DFT results

r²SCAN predicts that an O atom (bonded to 2 In and 1 Zn; 3.78 Å from the defect) at interstitial H (charge -1; as H on metal; nearest metals Zn at 1.7 Å, In at 1.8 Å, Zn at 2.8 Å, Ga at 3.1 Å and In at 3.2 Å) in a-InGaZnO (In:Ga:Zn = 3:1:1) (remark: not checked against measurements; a learned potential made the glass; usually not the lowest form at this charge; without the cell's charged background, about 0.2 eV higher per unit of positive charge; with the core hole its sign may differ) has an initial-state O 1s core-level binding energy shift relative to the O average in the defect-free film of -0.35 eV and an O 1s binding energy shift without final-state effects, relative to the same atom in the absence of the defect of -0.12 eV.